First-principles data

rMGGAC gives GaAl5N3As3 in P3m1 a DOS within ~0.4 eV of E_F of 0.045 states/eV per atom.
DFT (PBEsol) predicts that BaZn2BiP in F222 has a DOS within ~0.4 eV of E_F of 0.262 states/eV per atom, a highest Gamma-point phonon wavenumber of the calculated cell of 214.9 cm⁻¹ and an excess enthalpy over a mechanical mixture of I4/mmm BaZn2Bi2 and I4/mmm BaZn2P2 of 87.40 meV per atom.
DFT (LDA) gives Co2FeGe in P4/mmm a DOS within ~0.4 eV of E_F of 1.097 states/eV per atom, a spin polarization P close to the Fermi level of -60.40 % and a maximum site-projected spin moment of 2.596 Bohr magnetons.
hybrid DFT (HSE06) predicts that WMo3N4 in P-6m2 has a DOS within ~0.4 eV of E_F of 0.391 states/eV per atom.
DFT (r2SCAN) predicts that GaAl3Fe4Ge4 in I4mm has a DOS within ~0.4 eV of E_F of 0.547 states/eV per atom, a highest Gamma-point phonon wavenumber of the calculated cell of 371.3 cm⁻¹ and an excess enthalpy over a mechanical mixture of P4/nmm FeAlGe and P4/nmm FeGaGe of -0.398 meV per atom.
DFT (r2SCAN) gives Cu2NiCoRu2Ti6 in I4mm a DOS within ~0.4 eV of E_F of 0.888 states/eV per atom and a highest Gamma-point phonon wavenumber of the calculated cell of 307.0 cm⁻¹.
SG4 predicts that Hf4TeS in Amm2 has a DOS within ~0.4 eV of E_F of 0.431 states/eV per atom.
DFT (PBEsol) predicts that ZrHf2Y3P6 in C2/m has a DOS within ~0.4 eV of E_F of 0.349 states/eV per atom, an isotropic shear modulus μ (Hill approximation) of 72.80 GPa, an aggregate Young's modulus Y (VRH) of 181.6 GPa, a highest Gamma-point phonon wavenumber of the calculated cell of 348.9 cm⁻¹, an excess enthalpy over a mechanical mixture of R-3m YHfP2 and R-3m YZrP2 of -0.346 meV per atom and a polycrystalline Poisson's ratio ν (Hill average) of 0.247.
HISS predicts that Ga2Fe2Rh3Co in Fmmm has a DOS within ~0.4 eV of E_F of 0.172 states/eV per atom, a spin polarization P close to the Fermi level of 70.49 %, a highest Gamma-point phonon wavenumber of the calculated cell of 291.2 cm⁻¹, a maximum site-projected spin moment of 3.591 Bohr magnetons and an excess enthalpy over a mechanical mixture of P4/mmm Co2FeGa and P4/mmm Rh2FeGa of -32.16 meV per atom.
rev-vdW-DF2 gives Mo2ZrN3 in P4/nmm a DOS within ~0.4 eV of E_F of 0.542 states/eV per atom.
rev-vdW-DF2 predicts that Ti2SnSe6 in R-3 has a DOS within ~0.4 eV of E_F of 0.419 states/eV per atom and a highest Gamma-point phonon wavenumber of the calculated cell of 274.8 cm⁻¹.
DFT (r2SCAN) gives ZrTiZnN in P2/m a DOS within ~0.4 eV of E_F of 0.505 states/eV per atom, a highest Gamma-point phonon wavenumber of the calculated cell of 597.0 cm⁻¹ and an excess enthalpy over a mechanical mixture of R-3m Ti2ZnN and R-3m Zr2ZnN of 61.18 meV per atom.
hybrid DFT (HSE06) predicts that Pt2Sc2LaMg in C2/m has a DOS within ~0.4 eV of E_F of 0.641 states/eV per atom.
vdW-DF3-opt2 gives Ti2MoWGe4Si4 in C222 a DOS within ~0.4 eV of E_F of 0.400 states/eV per atom.
DFT (r2SCAN) gives In4AlGaN4Sb2 in P1 a DOS within ~0.4 eV of E_F of 0.201 states/eV per atom.
DFT (PBEsol) gives VTaCN in P31m a DOS within ~0.4 eV of E_F of 0.448 states/eV per atom, an isotropic shear modulus μ (Hill approximation) of 135.9 GPa, an aggregate Young's modulus Y (VRH) of 352.2 GPa, an elastic stiffness coefficient c11 of 449.6 GPa, an elastic stiffness coefficient c12 of 230.0 GPa and an elastic stiffness coefficient c13 of 154.0 GPa.
DFT (r2SCAN) predicts that Sn5GeSiC3 in Cm has a DOS within ~0.4 eV of E_F of 0.086 states/eV per atom, a highest Gamma-point phonon wavenumber of the calculated cell of 575.6 cm⁻¹ and an excess enthalpy over a mechanical mixture of Imm2 Sn5GeSi4 and Imm2 Sn5GeC4 of 87.61 meV per atom.
BLYP gives AlGa3Sb3N in Pmm2 a DOS within ~0.4 eV of E_F of 0.140 states/eV per atom.
DFT (PBEsol) predicts that BaEu5Ca2Mg4 in I4/mmm has a DOS within ~0.4 eV of E_F of 2.754 states/eV per atom, a spin polarization P close to the Fermi level of 66.15 %, an isotropic shear modulus μ (Hill approximation) of 10.82 GPa, an aggregate Young's modulus Y (VRH) of 27.41 GPa, a highest Gamma-point phonon wavenumber of the calculated cell of 178.6 cm⁻¹ and a maximum site-projected spin moment of 7.004 Bohr magnetons.
DFT (PBEsol) predicts that MgAlB4 in P6/mmm (1 + 1 superlattice) has a DOS within ~0.4 eV of E_F of 0.117 states/eV per atom, a ħω_p (directional average) of 6.290 eV, a free-carrier plasma energy in the ab plane of 6.588 eV, a c-axis unscreened plasma energy of 5.648 eV, a directionally averaged resistivity–mean free path product of 14.31 10⁻¹⁶ Ω m² and a resistivity–mean free path product in the basal plane of 13.38 10⁻¹⁶ Ω m².
r²SCAN+rVV10 predicts that Re4TiSc in F-43m has a DOS within ~0.4 eV of E_F of 0.849 states/eV per atom.
TASK predicts that ε-Fe has a DOS within ~0.4 eV of E_F of 1.191 states/eV per atom.
SCAN gives La6Al3Ga2Ge in C2 a DOS within ~0.4 eV of E_F of 0.906 states/eV per atom.
HISS predicts that VNbHfN3 in P312 has a DOS within ~0.4 eV of E_F of 0.213 states/eV per atom, a spin polarization P close to the Fermi level of -76.98 % and a maximum site-projected spin moment of 2.039 Bohr magnetons.
r²SCAN+SOC gives Rh2Mo4Nb5Ta in I4/mmm a DOS within ~0.4 eV of E_F of 0.662 states/eV per atom and an excess enthalpy over a mechanical mixture of P4/mmm Ta3Mo2Rh and P4/mmm Nb3Mo2Rh of 1.628 meV per atom.
SOGGA gives CrSc2CuO6 in C2/m a DOS within ~0.4 eV of E_F of 0.402 states/eV per atom, a spin polarization P close to the Fermi level of 66.38 % and a maximum site-projected spin moment of 1.729 Bohr magnetons.
DFT (r2SCAN) gives NiPtTi2Si2 in Pmn21 (fixed Ti2PtPdSi2 cell) (remark: doubtful: the average over energy may be far from the value at the Fermi level itself, and can even change the other way) a DOS within ~0.4 eV of E_F of 0.475 states/eV per atom.
AM05 predicts that AgGeSiP3 in P1 has a DOS within ~0.4 eV of E_F of 0.143 states/eV per atom.
SOGGA predicts that Rh2BaGeAs in Fmm2 has a DOS within ~0.4 eV of E_F of 0.490 states/eV per atom.
hybrid DFT (HSE06) predicts that AuAg in C2/m has a DOS within ~0.4 eV of E_F of 0.224 states/eV per atom.
DFT (LDA) gives Ag2Sc3In in P4/mmm a DOS within ~0.4 eV of E_F of 0.969 states/eV per atom.
rSCAN gives AgCu3Nb2 in P-6m2 a DOS within ~0.4 eV of E_F of 0.361 states/eV per atom.